First-principles data

## Mn3Pb3Se5Te [P3m1]
SevenNet-l3i5 (machine-learned potential) results
ΔE_f: -0.39 eV/atom

## C4HfV2W [C2/m]
PET-OMat-S (machine-learned potential) results
bulk modulus B_0: 262 GPa

## TiMo3Se6Te2 [Imm2]
MGGAC results
N(E) within ~0.4 eV of E_F: 0.447 states/eV per atom

## C12H10As2Te2 [P1]
HSE06+D3 results
crystal density: 2.488 g/cm³
average nearest-neighbor distance: 1.306 angstrom
a: 4.713 angstrom
b-axis length: 9.255 angstrom
c lattice constant: 9.801 angstrom
mean first-shell distance at the As site: 1.659 angstrom

## C5Mo2Si2Ti [P3m1]
rSCAN results
N(E) within ~0.2 eV of E_F: 0.524 states/eV per atom

## Eu2Ge3Zn6 [P-62m]
PBE+U results
largest atomic spin magnetic moment: 6.730 μB

## PtPdCo3 [Imm2]
DFT-PBEsol results
crystal density: 12.82 g/cm³
average nearest-neighbor distance: 2.442 angstrom
a: 2.628 angstrom
b-axis length: 3.527 angstrom
c lattice constant: 13.37 angstrom
avg. NN distance at the Co site (12 neighbors): 2.556 angstrom

## Si4H8N2S2 [C2/c], -2% biaxial strain in the (100) plane
rVV10 results
calculated bandgap: 2.85 eV

## RuZn7 [Fm-3m], +1% uniaxial strain parallel to [001]
DFT-PBEsol results
mean atomic volume: 13.6 Å^3/atom

## full-Heusler MnNi2Sb
DFT-PBEsol results
largest atomic spin magnetic moment: 3.493 μB

## murchisite (Cr5S6)
DFT-PBEsol results
remark: not the ground state
magnetic moment: 1.13 μB per atom
observed: saturation moment per atom 0.05 μB (ordered NiAs type, maximum value, in ferrimagnetic state above 158 K)

## Lu3CP [Cmcm]
PET-OMAD-S (machine-learned potential) results
mean atomic volume: 18.4 Å^3/atom